B2GP-PLYP-D3(BJ)//ωB97X-D3(BJ) gives the gas-phase ion-pair formation e⁻ + AlF3(PMe3) → AlF3⁻ + PMe3⁺ + e⁻ (remark: not checked against measurements) a thermodynamic threshold energy at 0 K of 8.33 eV.

r²SCAN on r²SCAN+rVV10 geometries predicts that a surface Si atom (bonded to 3 O, and to N of the adsorbate; 1.7 Å below the adsorbate-free surface's top heavy atom) beside the adsorbed product of the step OH* + aniline → NHPh* + H2O on amorphous SiO2 surface with OH at an areal density of 4.1 nm⁻² (adsorbed at an areal density of 0.69/nm²) (remark: one small patch, and a learned potential made the glass; the surface is metastable, as it has a lower form; the product may have lower forms) has a Bader effective charge of silicon in the ground state of 3.20 e and an atoms-in-molecules (AIM) charge on Si with the core vacancy present and its charge counted of 3.40 e.